We ran r2SCAN meta-GGA on GaIrLa (P6₃/mmc) and found that its density of states at the Fermi level is 0.65 per eV per atom.
We ran r2SCAN+rVV10 on NaPdH2F8 (P-1) and found that its saturation magnetic polarisation Js is 0.083 T.
When LiCeEuSe3 (Cmcm) is calculated with r2SCAN+rVV10 shifted to the HSE06 gap, the a-axis refractive index at 589 nm is 2.19, the refractive index nb at 589 nm is 2.25 and the refractive index along the c axis at 589 nm is 2.26.
When Rh₂Mn₂Ti₂GeSi (P4̄m2) is calculated with r2SCAN meta-GGA, the elastic tensor component C11 is 396 GPa, the elastic tensor component C12 is 152 GPa, the elastic tensor component C13 is 145 GPa, the elastic tensor component C33 is 402 GPa, the elastic tensor component C44 is 122 GPa and the elastic tensor component C66 is 130 GPa.
When RuRb₃O₃ (Cmcm) is calculated with r2SCAN meta-GGA, the effective electron mass in the c direction is 12 m_0 and the a-axis electron effective mass is 20 m_0.
When FeCo4Ir15 (P4/mmm) is calculated with r2SCAN meta-GGA, the DOS(EF) (with SOC) is 0.90 per eV per atom and the cohesive energy with SOC is 5.94 eV/atom.
When (H₃O)Br·H₂O (P2₁/c) is calculated with r2SCAN+rVV10 shifted to the HSE06 gap, the E_onset (direct absorption, α = 1/μm) is 5.83 eV, the computed absorption threshold measured from the band-gap energy is 0.10 eV, the E_onset (direct absorption, α = 10/μm) is 6.66 eV, the direct optical absorption coefficient α at λ = 589 nm is 0.00 per μm and the ideal solar cell efficiency for a 0.5 μm thick absorber with direct absorption only is 0.0 %.
When Mg6Au5As (Immm) is calculated with r2SCAN meta-GGA, the Au 5d PDOS at EF (states/eV/Au atom) is 0.047, the As 4s PDOS at EF (states/eV/As atom) is 0.037 and the As 4p PDOS at EF (states/eV/As atom) is 0.40.